gallium antimonide, pair made of a H interstitial defect and a Sb vacancy (H<sub>i</sub>–V<sub>Sb</sub>), lowest-energy configuration for each charge state / HSE06 (remark: not checked against measurements) / relaxation volume in charge state 0 -15.9 Å^3 / lowest (most negative or least positive) strain derivative of the formation energy among defect orientations, (001) biaxial tension, q = 0 15 meV/% / biaxial strain coefficient of the defect formation energy ((001) plane, tensile positive), highest value over all orientations, charge state 0 155 meV/% / strain derivative of the defect formation energy for uniaxial stress along [110] (tensile strain positive), charge state 0, minimum over defect orientations -7 meV/% / strain derivative of the defect formation energy for uniaxial stress along [110] (tensile strain positive), charge state 0, maximum over defect orientations 143 meV/%
amorphous In-Ga-Zn oxide (In:Ga:Zn = 1:1:4), In atom (bonded to 6 O at 2.09 to 2.52 Å), defect-free, quenched sample 6 / r²SCAN (remark: such values missed their lab check, which had only other elements; a learned potential made the glass; the sign means little, as η is near 1) / ¹¹⁵In C_Q 251 MHz / η<sub>Q</sub> 0.91